orthorhombic NaAgF₂ in Pmma, #51 / DFT-HSE06 / theoretical band gap: 2.43 eV
monoclinic V₃Te₂Se₄ in Cm, #8, uniaxial strain ε = -1% along [010] / PBEsol+DMFT / theoretical band gap: 0.00 eV
hexagonal PtGe in P6₃/mmc, #194 / AM05 / theoretical band gap: 0.00 eV [experimental value: PtGe (phase not stated): band gap 0 eV (a metal, no gap)]
Sn6Ge5Si5 in P3m1, +2% biaxial strain in the (0001) plane / DFT-PBEsol / theoretical band gap: 0.00 eV
Zr2CoPtCu2Sn2 in P-4m2 / DFT-HSE06 / theoretical band gap: 0.00 eV
Co2CuAl in P4/mmm / DFT-r2SCAN (remark: doubtful: it relaxed to a cell whose proportions differ from the given one's by over 8%) / theoretical band gap: 0.00 eV
HfZrSe6 in Pm / HSE06+D3(BJ) / theoretical band gap: 1.02 eV
PdS2O5 in C2/c, +2.4% biaxial strain in the (010) plane, other dimensions held / LMBJ / theoretical band gap: 1.77 eV
SeO2 in Fdd2 / DFT-r2SCAN / theoretical band gap: 2.89 eV
orthorhombic PbBF₅ in Pmn2₁, #31 / DFT-PBEsol / theoretical band gap: 5.23 eV
tetragonal MnGe₂ in I4/mcm, #140 / DFT-HSE06 / theoretical band gap: 0.00 eV
monoclinic Ca₂FeRu₃Si₂P₂ in C2, #5 / DFT-r2SCAN / theoretical band gap: 0.00 eV